Calculated properties

Li2LaNdO4 (space group I-4m2) was studied in PBEsol, where its mean atomic volume equals 14.8 Å³ per atom.